DFT results

pristine TiN(100), reaction Ru(dmbd)(CO)3 → RuC9H10O3* (in which its C bonds to the surface's N; Ru(dmbd)(CO)3 = tricarbonyl(2,3-dimethylbutadiene)ruthenium), simulation cell cross-section 1.16 nm² by r²SCAN+rVV10 → C–N bond length of the newly formed bond in the product 1.38 Å